- InAs (space group F-43m), vacancy on the As sublattice at the (111) intrinsic SF, charge +1: r2SCAN (VASP) (remark: not checked against measurements; uncertain by about 0.005 eV from the potential step across the fault) dopant segregation energy at the site closest to the fault plane, taken from the side of the polar fault with the lower dopant energy, negative values meaning segregation is favored -0.020 eV, dopant segregation energy at the most favorable site near the fault, taken from the side of the polar fault with the lower dopant energy, negative values meaning segregation is favored -0.023 eV
- Ti_Si in CoSi(100) (Co/Si-terminated, site depth 0.6 Å): rev-vdW-DF2 (remark: this method missed its lab check on pure metals) energy change on moving the impurity to this site from an equivalent site 4.4 Å below the surface -0.20 eV
- SiC (space group P63mc), interstitial helium at a (0001) triple Shockley-type stacking fault, (5,3) in Zhdanov notation,, 4H polytype, Zhdanov numbers counted towards the Si face, charge 0: HSE06 on r2SCAN geometries (VASP) (remark: not checked against measurements) segregation energy at the most favorable site in or next to the fault (negative if bound) -0.003 eV
- InP (space group F-43m), Ge on In's site at the coherent twin boundary on (111), a rotation twin, charge +1: r2SCAN (VASP) (remark: not checked against measurements; uncertain by about 0.005 eV from the potential step across the fault) dopant segregation energy at the site closest to the fault plane, taken from the side of the polar fault with the lower dopant energy, negative values meaning segregation is favored 0.030 eV, dopant segregation energy at the most favorable site near the fault, taken from the side of the polar fault with the lower dopant energy, negative values meaning segregation is favored -0.004 eV
- Pt (space group Fm-3m), Pt-site Rh at the energy barrier top for 1/6[11-2] shear on (111): PBEsol on r2SCAN geometries (remark: not checked against measurements) E_seg at the site nearest the fault plane, negative for binding 0.027 eV, minimum segregation energy among sites near the fault, negative if attractive -0.018 eV
- Ir (space group Fm-3m), Cd_Ir at the (111) intrinsic stacking fault: RPBE on r2SCAN geometries (remark: not checked against measurements) E_seg at the site nearest the fault plane, negative for binding -0.281 eV
- GaP (space group F-43m), Al_Ga at the (110) APB, after sliding sideways from the ideal structure, charge 0: PBEsol on rescaled r2SCAN geometries (VASP) (remark: not checked against measurements) E_seg at the site nearest the fault plane, negative for binding 0.297 eV, minimum segregation energy among sites near the fault, negative if attractive 0.003 eV
- AlN (space group P63mc), O on N's site at the inversion domain boundary of the type IDB* on (10-10), charge +1: HSE06 on r2SCAN geometries (remark: not checked against measurements) E_seg at the site nearest the fault plane, negative for binding -0.137 eV
- GaAs (space group F-43m), interstitial Cu at the (110) antiphase boundary, after sliding sideways from the ideal structure, charge +1: PBEsol on rescaled r2SCAN geometries (VASP) (remark: not checked against measurements) minimum segregation energy over the fault sites (E_seg < 0 when bound) -0.060 eV
- NiAl (space group Pm-3m), Sc_Ni at the (112) APB, with a shift of 1/2[11-1]: DFT-r2SCAN (remark: not checked against measurements; the reference site may not be converged; may be too low, as whole planes slid) E_seg at the site nearest the fault plane, negative for binding -1.293 eV
- GaN (space group P63mc), S solute atom at an N lattice site near the I2 SF on (0001), charge +1: HSE06 on r2SCAN geometries (remark: not checked against measurements) dopant segregation energy at the site closest to the fault plane, taken from the side of the polar fault with the lower dopant energy, negative values meaning segregation is favored -0.004 eV, dopant segregation energy at the most favorable site near the fault, taken from the side of the polar fault with the lower dopant energy, negative values meaning segregation is favored -0.027 eV
- Al (space group Fm-3m), Se_Al at the (111) intrinsic stacking fault: PBEsol on rescaled r2SCAN geometries (VASP) (remark: not checked against measurements; a lower structure may be missing) E_seg at the site nearest the fault plane, negative for binding -0.130 eV
- Sb in place of one Ta atom 0.8 Å below the Si-terminated TaSi2(10-12) surface, Sb relaxes off the site: r2SCAN+rVV10 on rescaled rev-vdW-DF2 geometries (remark: the same calculation in rev-vdW-DF2 missed its lab check on pure metals; metastable, as the impurity lies lower away from the site; reference state: metastable, as a structure with a displaced host atom lies lower) energy change on moving the impurity to this site from an equivalent site 4.2 Å below the surface -3.78 eV
- single In-for-Ir substitution 0.6 Å under the terminating Si plane of IrSi(011), axes b < a < c, In relaxes off the site: rev-vdW-DF2 (remark: this method missed its lab check on pure metals; reference state: a whole plane shifted sideways, so it may depend on the slab's size) energy change on moving the impurity to this site from an equivalent site 3.5 Å below the surface -1.48 eV
- Si (space group Fd-3m), interstitial Cu at the (111) extrinsic stacking fault, charge +1: PBEsol on rescaled r2SCAN geometries (VASP) (remark: not checked against measurements; the reference site may not be converged) segregation energy at the most favorable site in or next to the fault (negative if bound) -0.051 eV
- Ta (space group Im-3m), Ta-site Os at the energy barrier top for 1/2[1-11] shear on (110): DFT-r2SCAN (remark: not checked against measurements) E_seg at the site nearest the fault plane, negative for binding 0.335 eV, minimum segregation energy among sites near the fault, negative if attractive 0.014 eV, Δγ per 1% of sites (dilute random solution estimate) 20.6 mJ/m²
- GaSb (space group F-43m), S on Sb's site at the coherent twin boundary on (111), a rotation twin, charge +1: DFT-r2SCAN (remark: not checked against measurements) dopant segregation energy at the site closest to the fault plane, taken from the side of the polar fault with the lower dopant energy, negative values meaning segregation is favored -0.010 eV
- Ag (space group Fm-3m), Sb replacing Ag at the coherent twin interface with (111) twin plane: PBEsol on rescaled r2SCAN geometries (VASP) (remark: not checked against measurements) E_seg at the site nearest the fault plane, negative for binding -0.044 eV
- Ru (space group Fm-3m), C interstitial at the (111) CTB: RPBE on r2SCAN geometries (remark: not checked against measurements) minimum segregation energy over the fault sites (E_seg < 0 when bound) 0.794 eV, minimum segregation energy among sites near the fault, negative if attractive 0.057 eV
- Al3Sc (space group Pm-3m), substitutional Al on the Sc site at a superlattice intrinsic stacking fault on the (111) plane, with a shift of 1/3[-1-12]: PBEsol on r2SCAN geometries (remark: not checked against measurements) E_seg at the site nearest the fault plane, negative for binding -0.370 eV
- IrAl (space group Pm-3m), Cr_Ir at the (110) APB, with a shift of 1/2[1-11], after sliding sideways from the ideal structure: PBEsol on r2SCAN geometries (remark: not checked against measurements) E_seg at the site nearest the fault plane, negative for binding -0.113 eV
- BP (space group F-43m), S replacing P at the coherent twin interface with (111) twin plane, a rotation twin, charge +1: HSE06 on r2SCAN geometries (VASP) (remark: not checked against measurements; uncertain by about 0.005 eV from the potential step across the fault) dopant segregation energy at the site closest to the fault plane, taken from the side of the polar fault with the lower dopant energy, negative values meaning segregation is favored 0.056 eV, dopant segregation energy at the most favorable site near the fault, taken from the side of the polar fault with the lower dopant energy, negative values meaning segregation is favored -0.003 eV
- ZnTe (space group F-43m), Na interstitial at the (111) CTB, a rotation twin, charge +1: DFT-r2SCAN (remark: not checked against measurements) minimum segregation energy over sites in the planar fault, for the side of the polar fault on which the defect has the lower energy, negative if bound to the fault -0.187 eV
- CdTe (space group F-43m), vacancy on the Te sublattice at the (111) intrinsic SF, charge 0: DFT-r2SCAN (remark: not checked against measurements) E_seg at the site nearest the fault plane, negative for binding -0.009 eV
- W-doped Ti(0001) (one substitutional W in the topmost layer): BEEF-vdW on rescaled rev-vdW-DF2 geometries (remark: the same calculation in rev-vdW-DF2 missed its lab check on pure metals; magnetic, but relaxed without spin; reference state: magnetic, but relaxed without spin) energy change on moving the impurity to this site from an equivalent site 4.5 Å below the surface -0.04 eV
- WSi2 (space group I4/mmm), W-site Si at a (110) planar stacking fault (SF), with a shift of 1/4[1-11]: DFT-r2SCAN (remark: not checked against measurements; the reference site may not be converged) E_seg at the site nearest the fault plane, negative for binding -0.735 eV
- δ-Ni2Si(100) slab with one atom of its terminating Ni plane replaced by Si, axes b < a < c: RPBE on rescaled rev-vdW-DF2 geometries (remark: the same calculation in rev-vdW-DF2 missed its lab check on pure metals) energy change on moving the impurity to this site from an equivalent site 4.4 Å below the surface -1.41 eV
- Cu (space group Fm-3m), Zn on Cu's site at the extrinsic stacking fault on (111): RPBE on r2SCAN geometries (remark: not checked against measurements) E_seg at the site nearest the fault plane, negative for binding -0.015 eV, minimum segregation energy among sites near the fault, negative if attractive -0.020 eV
- ZnO (space group P63mc), Cu on Zn's site at the I1 stacking fault on (0001), charge -1: PBEsol on r2SCAN geometries (remark: not checked against measurements; the charge may not stay on the guest) dopant segregation energy at the site closest to the fault plane, taken from the side of the polar fault with the lower dopant energy, negative values meaning segregation is favored 0.032 eV, dopant segregation energy at the most favorable site near the fault, taken from the side of the polar fault with the lower dopant energy, negative values meaning segregation is favored -0.013 eV
- Au (space group Fm-3m), In on Au's site at the intrinsic stacking fault on (111): PBEsol on rescaled r2SCAN geometries (VASP) (remark: not checked against measurements) E_seg at the site nearest the fault plane, negative for binding -0.094 eV
- Nb (space group Im-3m), Nb-site Cu at the energy barrier top for 1/2[1-11] shear on (110): PBEsol on r2SCAN geometries (remark: not checked against measurements) E_seg at the site nearest the fault plane, negative for binding -0.002 eV
- RuAl (space group Pm-3m), Al-site V at the (110) generalized stacking fault, at the energy maximum along the [001] slip path,: PBEsol on r2SCAN geometries (remark: not checked against measurements; the reference site may not be converged; the straight path's top, though a path that relaxes sideways is lower) E_seg at the site nearest the fault plane, negative for binding 0.440 eV, minimum segregation energy among sites near the fault, negative if attractive -0.006 eV